Simulation summary

crystal	system	functional	remark	ionization energy [eV]
HfSe2	ultrathin sheet	DFT (PBE)	-	5.75
SnGeSe4	ultrathin sheet	PBE+D3	-	5.83
BiSbSeTe2	ultrathin sheet	DFT (PBEsol)	doubtful	5.01
WMoSe4	sheet	BLYP	-	4.96
Ge2Sb2S5	sheet	DFT (PBE)	-	5.58
P2Se3	ultrathin sheet, +2% in-plane uniaxial strain perpendicular to the shortest lattice vector	DFT (PBE)	-	5.35
SnCdSe2	sheet	HSE06@PBE	doubtful	5.87
AlN	ultrathin sheet, uniaxial strain of -0.8% parallel to the shortest primitive vector	DFT (PBE)	-	5.32
Sn3V2O8	ultrathin sheet, +3.6% in-plane biaxial strain	HSEsol	-	6.35
InSbSTe2	ultrathin sheet, at the lattice parameters of BiSbSTe2	LAK	doubtful	5.92
GeSe	ultrathin sheet	DFT (PBEsol)	-	4.31
SnGeSb4Te8	ultrathin sheet, +4% in-plane biaxial strain	DFT (PBEsol)	-	4.94